Simulation summary

Formula	Space group	Case	Theory	Remark	Result
AlGa2InO6	R-3, rhombohedral	(11-20) face, 10.3 Å film	r2SCAN	-	electron affinity χ 4.85 eV
Sc3GeTe2	Fddd	(001) surface, 12.0 Å film	r²SCAN+SOC	-	DOS within ~0.2 eV of EF 0.604 states/eV per atom
CuPd2Hf	Pmmn, orthorhombic	-	r2SCAN	-	formation enthalpy -0.63 eV/atom
Ti8C4N3O	R-3m, rhombohedral	boron-on-carbon substitution (B_C) (site 1 of 2), 1 in 8	HISS	-	DOS within ~0.4 eV of EF 0.235 states/eV per atom
Sn4TiSe10	P-3m1, trigonal	-	PET-OMAD-S+D3(BJ) (machine-learned potential)	-	Voigt–Reuss–Hill shear modulus 24.50 GPa; E_VRH 62.71 GPa; elastic stiffness coefficient c11 110.6 GPa; elastic stiffness coefficient c12 34.48 GPa; elastic stiffness coefficient c13 28.48 GPa; elastic stiffness coefficient c33 52.67 GPa
Ru2OsFeK4O12	R3m, rhombohedral	-	GAM	doubtful	DOS within ~0.4 eV of EF 0.482 states/eV per atom; spin polarisation of the electronic states near the Fermi level 12.24 %
Zn4S2SeTe	I-4, tetragonal	neutral sulfur-on-selenium antisite (S_Se), 32-atom cell, from the pure elements	PBEsol	-	defect formation enthalpy ΔHf -0.21 eV
AlPd4YMg2	R-3m, rhombohedral	(10-10) face, 5.2 Å film	PBEsol	-	surface energy σ 1.36 J/m²
Sn2MoHfSe8	C2/m, monoclinic	two-dimensional crystal, 2 layers	r²SCAN+rVV10	not the ground state	work function φ 6.02 eV
W2TaHfSi2	Fmm2, orthorhombic	neutral missing hafnium atom (v_Hf), 36-atom cell, from the pure elements	PET-MAD-S 1.6 (machine-learned potential)	-	defect formation enthalpy ΔHf 2.22 eV
Ru2LaSi2N	I4/mmm, tetragonal	(100) face, 6.1 Å film	PBEsol	-	DOS within ~0.2 eV of EF 0.501 states/eV per atom
Al3Cu4	R3, rhombohedral	-	EAM (force field)	-	mean atomic volume 14.2 Å^3/atom
AlGa3P2Sb2	P3m1, trigonal	(11-20) face, 10.2 Å film	HSE06	-	calculated Eg (direct) 1.464 eV
ZnRhRuTi	P4mm, tetragonal	(110) face, 8.6 Å film	HSE06	-	DOS within ~0.2 eV of EF 0.430 states/eV per atom
Ni5PdFe6	Cmmm, orthorhombic	(010) face, 5.3 Å film	PBEsol	-	calculated E_gap 0.00 eV
RhBaGe3	I4mm, tetragonal	(100) face, 11.3 Å film	MACE-MPA-0 (machine-learned potential)	-	surface energy σ 0.66 J/m²
Ca4S3	R-3m	(10-11) surface, 10.2 Å film	v2-sregTM	-	calculated E_gap 0.00 eV
Y2TeSe	P6_3/mmc, hexagonal	-	rev-vdW-DF2	-	DOS within ~0.4 eV of EF 0.367 states/eV per atom
Sc4Pd2AgIn	R-3m	-	r2SCAN	-	DOS within ~0.4 eV of EF 0.696 states/eV per atom
Rh2BaB2	I4/mmm, tetragonal	neutral missing barium atom (v_Ba), 25-atom cell, from the pure elements	mBEEF	doubtful: it includes the strain energy of another functional's geometry	defect formation enthalpy ΔHf 2.47 eV
AgYSe2	P-3m1, trigonal	(10-10) face, 13.9 Å film	r2SCAN	-	surface energy σ 0.62 J/m²
NiPd3Fe4	C2/m, monoclinic	(010) face, 5.4 Å film	r2SCAN	-	net magnetization 1.79 μB/atom
Ru2CuAl3	P4/nmm	-	PBEsol	without LO-TO splitting	highest Γ-point phonon frequency 377 cm-1
AlGaNi2Co2Ti2	P-4m2, tetragonal	neutral missing aluminum atom (v_Al), 32-atom cell, from the pure elements	r2SCAN	-	defect formation enthalpy ΔHf 3.90 eV